DFT results

| Compound | System | Functional | Remark | Energy of the initial state relative to the neutral dangling bond alone, H2 in the gas and an electron at the conduction edge of 4H-SiC [eV] | Energy of the final state relative to the neutral dangling bond alone, H2 in the gas and an electron at the conduction edge of 4H-SiC [eV] |
|---|---|---|---|---|---|
| a Si dangling bond (backed by two C and one N) near the interface of nitrided SiO2 on 4H-SiC(11-20) | 0.6 Å into the 4H-SiC from interface 1, total charge -1, reaction: Si-H + H in a bond of the channel → bare Si + H2 | r²SCAN | one path at one site in one model; the same calculation in HSE06 missed its lab check | 1.28 | -0.04 |